Computed values

r2SCAN+rVV10 predicts that the reaction O-[C3H9Si]* + MoOF4 → O-MoOF3* + [C3H9Si]F at a full inhibitor layer of (dimethylamino)trimethylsilane (bound by SiMe3(NMe2) + H* → SiC3H9* + C2H7N; 2.8 per nm²), less one molecule per cell, on amorphous SiO₂ film surface with an areal OH density of 4.1/nm² (1.45 nm² cell) (remark: one patch of a glass that a learned potential made; the slab has a lower form) has a r‡(Si–F) for the reacting atoms of 1.95 Å, a r‡(Mo–O) for the reacting atoms of 2.11 Å, a r‡(Si–O) for the reacting atoms of 2.01 Å and a r‡(Mo–F) for the reacting atoms of 2.02 Å.